Crystal & Case & Theory & Remark & Vacancy-mediated migration barrier into an adjacent Ni vacancy [eV] \\
\hline
Al substituting for Ni in amorphous Ni50Zr50 & mean across local environments, one per site & PBEsol on r²SCAN geometries & not checked against measurements; a learned potential made the glass; only 2 sites gave a value; sites were chosen for an easy hop of the host's atom & 0.38 \\